| crystal | symmetry | system | theory | remark | specific surface energy [J m-2] |
|---|---|---|---|---|---|
| Co3Cu3Ta2(010) | #8 | slab thickness = 5.4 Å | EAM (force field) | - | 2.04 |
| CrRh2 | P63/mmc | (10-10) surface, 4.6 Å film | GAM | doubtful: it includes the strain energy of another functional's geometry | 2.22 |
| AsPdSr(11-20) | #194 | slab thickness = 8.5 Å | hybrid DFT (HSE06) | doubtful: it includes the strain energy of another functional's geometry | 1.00 |
| alpha-PtTi(110) | - | slab thickness = 7.1 Å | hybrid DFT (HSE06) | doubtful: it includes the strain energy of another functional's geometry | 1.89 |
| CuGaIrPd(110) | #216 | slab thickness = 4.2 Å | DFT (r2SCAN) | - | 1.72 |
| AuPdScZn(110) | #216 | slab thickness = 11.3 Å | DFT (PBEsol) | - | 1.31 |
| Pt7AlGe2 | I4/mmm | (100) surface, 7.9 Å film | r2SCAN+D3(BJ)-ATM | - | 1.83 |
| Al3MoRu4(100) | #139 | slab thickness = 8.5 Å | hybrid DFT (HSE06) | doubtful: it includes the strain energy of another functional's geometry | 2.80 |